Computed values

compound; symmetry; lab value; method; E_f [eV atom⁻¹]
KIO3; R3c; KIO3 (P1): formation enthalpy -501.4 kJ/mol (298 K); DFT (r2SCAN); -1.0
GaPHI; P3m1; -; HSE06+D3; -0.3
ZrTeSe2; Pmn21; -; r²SCAN+rVV10; -1.1
Na2Sr2N; P-3m1; -; DFT (r2SCAN); -0.4
WSi2; Cccm; WSi2 (I4/mmm): formation enthalpy -94.1 kJ/mol (298 K); DFT (r2SCAN); -0.3
Ag3Ge5As6; I-43m; -; DFT (r2SCAN); 0.0
potassium metagallate; Ima2; -; r²SCAN+rVV10; -2.0
BaSnGePN5; P212121; -; r²SCAN+rVV10; -0.6